Computed values

[DD-RSH-CAM] cassiterite (stannic oxide), Au interstitial (remark: a lower state may be missing; this method missed its lab check on levels): ZPL position for hole capture by a center of charge +2 = 2.23 eV, dFC (hole capture, initial charge state +2) = 1.42 eV, mean phonon energy Eph for capture of a hole by the +2 charge state = 51 meV, lower bound on the Huang–Rhys factor S for hole capture in charge state +2 = 27.8, ΔEb (classical, nonradiative hole capture, q = +2) = 0.12 eV, emission peak energy for radiative hole capture in charge state +2 = 0.81 eV